First-principles data

Formula; Case; Functional; Remark; Result
non-crystalline InGaZnO4 formed by cooling at 3 kelvin per picosecond; "O atom (bonded to 2 In and 1 Ga; 3.36 Å from the defect) (the lower in coupling of 2 such) at interstitial H (charge +1; as a hydroxyl; nearest metals Zn at 2.4 Å, Zn at 2.4 Å, In at 2.5 Å, Ga at 2.6 Å and Ga at 2.9 Å)"; r²SCAN; "such values missed their lab check; a learned potential made the glass; includes a lasting rearrangement of the glass"; "quadrupole coupling C_Q of ¹⁷O 4.14 MHz; field-gradient asymmetry η 0.52"
amorphous phase of In-Ga-Zn-O with 1:4:1 cation stoichiometry; "O atom (bonded to 2 Ga and 1 Zn; 2.76 Å from the defect) at an O vacancy holding one H (charge -1; as H on metal; the missing O was bonded to 1 In and 2 Ga; nearest metals Ga at 1.4 Å, In at 1.9 Å, Ga at 2.1 Å, In at 3.4 Å and Ga at 3.5 Å)"; LAK on r²SCAN geometries; "such values missed their lab check; a learned potential made the glass; metals trap two of the electrons, and in HSE06 such forms are almost never as stable as charge +1"; quadrupole coupling C_Q of ¹⁷O 5.95 MHz
Ga2O3 in the amorphous phase; "O atom (bonded to 3 Ga; 3.22 Å from the defect) at an O vacancy holding two H (charge +2; as one H on metal and a hydroxyl; the missing O was bonded to 3 Ga; nearest metals Ga at 1.8 Å, Ga at 1.9 Å, Ga at 2.2 Å, Ga at 2.8 Å and Ga at 2.9 Å)"; r²SCAN; "such values missed their lab check; a learned potential made the glass"; "quadrupole coupling C_Q of ¹⁷O 5.13 MHz; field-gradient asymmetry η 0.39"
amorphous phase of In-Ga-Zn-O with 1:3:2 cation stoichiometry; "O atom (bonded to 2 In and 2 Ga; 2.34 Å from the defect) at an O vacancy holding one H (charge +1; as H on metal; the missing O was bonded to 1 In, 1 Ga and 2 Zn; nearest metals Ga at 1.7 Å, Zn at 2.1 Å, Zn at 2.3 Å, In at 2.8 Å and Ga at 3.5 Å)"; HSE06 on r²SCAN geometries; "such values missed their lab check; a learned potential made the glass"; quadrupole coupling C_Q of ¹⁷O 1.35 MHz
amorphous In-Ga-Zn oxide (In:Ga:Zn = 1:3:6); "O atom (bonded to 1 Ga and 2 Zn; 3.16 Å from the defect) at an O vacancy (charge 0; the missing O was bonded to 1 Ga and 3 Zn; nearest metals Zn at 2.1 Å, Zn at 2.1 Å, Zn at 2.5 Å, Ga at 2.6 Å and Ga at 3.1 Å)"; r²SCAN; "such values missed their lab check; a learned potential made the glass"; "quadrupole coupling C_Q of ¹⁷O 5.78 MHz; field-gradient asymmetry η 0.45"
In-Zn-O in the amorphous phase (In:Zn at. ratio 1:1); "O atom (bonded to 2 In and 2 Zn; 3.41 Å from the defect) at an O vacancy holding one H (charge +1; as H on metal; the missing O was bonded to 1 In and 3 Zn; nearest metals Zn at 1.9 Å, In at 1.9 Å, Zn at 2.1 Å, Zn at 2.6 Å and Zn at 3.3 Å)"; r²SCAN; "such values missed their lab check; a learned potential made the glass"; "quadrupole coupling C_Q of ¹⁷O 1.44 MHz; field-gradient asymmetry η 0.56"
Ga-Zn-O in the amorphous phase (Ga:Zn at. ratio 2:1); "O atom (bonded to 1 Ga and 2 Zn; 3.32 Å from the defect) at an O vacancy (charge 0; the missing O was bonded to 2 Ga and 1 Zn; nearest metals Ga at 1.5 Å, Ga at 1.7 Å, Zn at 2.2 Å, Ga at 3.2 Å and Ga at 3.3 Å)"; LAK on r²SCAN geometries; "such values missed their lab check; a learned potential made the glass"; quadrupole coupling C_Q of ¹⁷O 4.68 MHz
amorphous phase of In-Ga-Zn-O with 2:1:3 cation stoichiometry; "O atom (bonded to 1 In, 1 Ga and 2 Zn; 3.16 Å from the defect) at an O vacancy holding two H (charge +2; as one H on metal and a hydroxyl; the missing O was bonded to 1 In and 3 Zn; nearest metals Zn at 1.7 Å, Zn at 2.2 Å, Zn at 2.2 Å, In at 2.5 Å and Zn at 3.0 Å)"; HSE06 on r²SCAN geometries; "such values missed their lab check; a learned potential made the glass"; quadrupole coupling C_Q of ¹⁷O 2.19 MHz
In-Zn-O in the amorphous phase (In:Zn at. ratio 1:3); O atom (bonded to 1 In and 3 Zn at 1.94 to 2.18 Å), defect-free, quenched sample 1; HSE06 on r²SCAN geometries; "such values missed their lab check; a learned potential made the glass"; quadrupole coupling C_Q of ¹⁷O 3.42 MHz
In-Zn-O in the amorphous phase (In:Zn at. ratio 5:1); "O atom (bonded to 2 In and 2 Zn; 3.80 Å from the defect) at an O vacancy (charge +2; the missing O was bonded to 3 In and 1 Zn; nearest metals Zn at 2.5 Å, In at 2.6 Å, In at 2.7 Å, In at 2.7 Å and In at 3.0 Å)"; r²SCAN; "such values missed their lab check; a learned potential made the glass"; "quadrupole coupling C_Q of ¹⁷O -3.19 MHz; field-gradient asymmetry η 0.59"
amorphous In-Ga-Zn oxide (In:Ga:Zn = 5:1:6); O atom (bonded to 1 Ga and 3 Zn at 1.83 to 2.14 Å), defect-free, quenched sample 1; LAK on r²SCAN geometries; "such values missed their lab check; a learned potential made the glass"; quadrupole coupling C_Q of ¹⁷O -2.61 MHz
amorphous phase of In-Ga-Zn-O with 10:1:1 cation stoichiometry; "O atom (bonded to 1 In, 1 Ga and 1 Zn; 3.47 Å from the defect) at an O vacancy holding two H (charge +2; as one H on metal and a hydroxyl; the missing O was bonded to 3 In; nearest metals In at 1.8 Å, In at 2.3 Å, In at 2.3 Å, In at 3.2 Å and In at 3.6 Å)"; HSE06 on r²SCAN geometries; "such values missed their lab check; a learned potential made the glass"; quadrupole coupling C_Q of ¹⁷O 5.31 MHz
amorphous In-Ga-Zn oxide (In:Ga:Zn = 3:1:1); "O atom (bonded to 2 In and 2 Zn; 3.41 Å from the defect) at an O vacancy (charge 0; the missing O was bonded to 3 In and 1 Ga; nearest metals In at 1.7 Å, Ga at 1.7 Å, In at 2.6 Å, In at 2.8 Å and In at 3.5 Å)"; r²SCAN; "such values missed their lab check; a learned potential made the glass; the sign means little, as η is near 1"; "quadrupole coupling C_Q of ¹⁷O -2.96 MHz; field-gradient asymmetry η 0.94"
Ga-Zn-O in the amorphous phase (Ga:Zn at. ratio 1:1); "O atom (bonded to 1 Ga and 2 Zn; 3.59 Å from the defect) at interstitial H (charge +1; as a hydroxyl; nearest metals Ga at 2.3 Å, Zn at 2.3 Å, Ga at 2.4 Å, Ga at 2.6 Å and Zn at 2.8 Å)"; LAK on r²SCAN geometries; "such values missed their lab check; a learned potential made the glass"; quadrupole coupling C_Q of ¹⁷O 4.08 MHz
amorphous phase of In-Ga-Zn-O with 2:2:1 cation stoichiometry; O atom (bonded to 3 In and 1 Ga at 1.85 to 2.42 Å), defect-free, quenched sample 8; LAK on r²SCAN geometries; "such values missed their lab check; a learned potential made the glass; the sign means little, as η is near 1"; quadrupole coupling C_Q of ¹⁷O -1.99 MHz
amorphous phase of In-Ga-Zn-O with 1:1:4 cation stoichiometry; "O atom (bonded to 1 Ga and 2 Zn; 1.95 Å from the defect) at an O vacancy holding two H (charge +2; as one H on metal and a hydroxyl; the missing O was bonded to 1 In and 3 Zn; nearest metals Zn at 1.9 Å, Zn at 2.0 Å, Zn at 2.4 Å, In at 2.6 Å and Ga at 3.1 Å)"; HSE06 on r²SCAN geometries; "such values missed their lab check; a learned potential made the glass"; quadrupole coupling C_Q of ¹⁷O -3.71 MHz
amorphous phase of In-Ga-Zn-O with 1:1:2 cation stoichiometry; "O atom (bonded to 1 In, 1 Ga and 1 Zn; 2.86 Å from the defect) at an O vacancy holding one H (charge +1; as H on metal; the missing O was bonded to 2 Ga and 1 Zn; nearest metals Ga at 1.7 Å, Ga at 1.9 Å, Zn at 2.0 Å, In at 3.2 Å and Zn at 3.4 Å)"; HSE06 on r²SCAN geometries; "such values missed their lab check; a learned potential made the glass"; quadrupole coupling C_Q of ¹⁷O 5.72 MHz
amorphous In-Zn oxide (In:Zn = 2:1); "O atom (bonded to 2 In and 1 Zn; 2.90 Å from the defect) at an O vacancy (charge 0; the missing O was bonded to 3 In and 1 Zn; nearest metals In at 1.7 Å, Zn at 1.8 Å, In at 2.2 Å, In at 3.0 Å and In at 3.3 Å)"; r²SCAN; "such values missed their lab check; a learned potential made the glass; it may ionize in a larger cell"; "quadrupole coupling C_Q of ¹⁷O 5.05 MHz; field-gradient asymmetry η 0.53"
In-Zn-O in the amorphous phase (In:Zn at. ratio 1:2); O atom (bonded to 2 In and 2 Zn at 1.92 to 2.16 Å), defect-free, quenched sample 1; LAK on r²SCAN geometries; "such values missed their lab check; a learned potential made the glass"; quadrupole coupling C_Q of ¹⁷O 1.89 MHz
amorphous phase of In-Ga-Zn-O with 2:1:1 cation stoichiometry; "O atom (bonded to 2 In and 1 Ga; 2.61 Å from the defect) at an O vacancy holding two H (charge 0; as two H on metals; the missing O was bonded to 2 Ga and 1 Zn; nearest metals Ga at 1.9 Å, Zn at 1.9 Å, Ga at 2.2 Å, Ga at 2.8 Å and In at 3.6 Å)"; LAK on r²SCAN geometries; "such values missed their lab check; a learned potential made the glass; includes a lasting rearrangement of the glass"; quadrupole coupling C_Q of ¹⁷O 5.12 MHz
amorphous phase of In-Ga-Zn-O with 2:1:2 cation stoichiometry; "O atom (bonded to 1 In and 2 Zn; to 1 In, 1 Ga and 2 Zn without the defect; 2.02 Å from the defect) at an O vacancy (charge +2; the missing O was bonded to 3 In and 1 Zn; nearest metals In at 2.1 Å, Zn at 2.1 Å, In at 2.3 Å, In at 2.7 Å and In at 3.3 Å)"; LAK on r²SCAN geometries; "such values missed their lab check; a learned potential made the glass"; quadrupole coupling C_Q of ¹⁷O 5.37 MHz
amorphous phase of In-Ga-Zn-O with 3:1:2 cation stoichiometry; "O atom (bonded to 1 In, 1 Ga and 2 Zn; 3.16 Å from the defect) at an O vacancy holding one H (charge -1; as H on metal; the missing O was bonded to 2 In, 1 Ga and 1 Zn; nearest metals Ga at 1.9 Å, Zn at 1.9 Å, In at 2.1 Å, In at 2.3 Å and In at 3.7 Å)"; LAK on r²SCAN geometries; "such values missed their lab check; a learned potential made the glass; metals trap two of the electrons, and in HSE06 such forms are almost never as stable as charge +1; the sign means little, as η is near 1"; quadrupole coupling C_Q of ¹⁷O 2.96 MHz
In-Ga-O in the amorphous phase (In:Ga at. ratio 1:2); O atom (bonded to 3 Ga at 1.87 to 1.99 Å), defect-free, quenched sample 2; HSE06 on r²SCAN geometries; "such values missed their lab check; a learned potential made the glass"; quadrupole coupling C_Q of ¹⁷O 3.70 MHz
In-Ga-O in the amorphous phase (In:Ga at. ratio 3:1); "O atom (bonded to 3 In and 1 Ga; 3.25 Å from the defect) at interstitial H (charge +1; as a hydroxyl; nearest metals In at 2.4 Å, Ga at 2.6 Å, In at 2.7 Å, In at 2.9 Å and Ga at 3.2 Å)"; LAK on r²SCAN geometries; "such values missed their lab check; a learned potential made the glass"; quadrupole coupling C_Q of ¹⁷O -1.87 MHz
amorphous In-Ga-Zn oxide (In:Ga:Zn = 5:1:3); "O atom (bonded to 4 In; 3.39 Å from the defect) at interstitial H (charge +1; as a hydroxyl; nearest metals Zn at 2.4 Å, In at 2.7 Å, Ga at 2.8 Å, In at 2.8 Å and Zn at 3.0 Å)"; HSE06 on r²SCAN geometries; "such values missed their lab check; a learned potential made the glass; the sign means little, as η is near 1"; quadrupole coupling C_Q of ¹⁷O -2.78 MHz
amorphous phase of In-Ga-Zn-O with 4:2:3 cation stoichiometry; "O atom (bonded to 2 In and 2 Zn; 3.20 Å from the defect) at interstitial H (charge +1; as a hydroxyl; nearest metals Ga at 2.4 Å, Zn at 2.5 Å, In at 2.5 Å, Zn at 2.7 Å and In at 2.7 Å)"; r²SCAN; "such values missed their lab check; a learned potential made the glass"; "quadrupole coupling C_Q of ¹⁷O 2.22 MHz; field-gradient asymmetry η 0.33"
Ga-Zn-O in the amorphous phase (Ga:Zn at. ratio 1:2); "O atom (bonded to 4 Zn; 2.77 Å from the defect) at an O vacancy holding two H (charge 0; as two H on metals; the missing O was bonded to 2 Ga and 1 Zn; nearest metals Ga at 1.8 Å, Zn at 2.0 Å, Zn at 2.5 Å, Zn at 2.6 Å and Zn at 3.5 Å)"; r²SCAN; "such values missed their lab check; a learned potential made the glass; includes a lasting rearrangement of the glass"; "quadrupole coupling C_Q of ¹⁷O 2.55 MHz; field-gradient asymmetry η 0.05"
amorphous phase of In-Ga-Zn-O with 4:1:1 cation stoichiometry; "O atom (bonded to 1 In and 3 Zn; 2.61 Å from the defect) at an O vacancy (charge 0; the missing O was bonded to 1 In, 1 Ga and 2 Zn; nearest metals Ga at 1.6 Å, In at 1.7 Å, Zn at 2.4 Å, Zn at 2.5 Å and Zn at 3.5 Å)"; LAK on r²SCAN geometries; "such values missed their lab check; a learned potential made the glass"; quadrupole coupling C_Q of ¹⁷O -1.46 MHz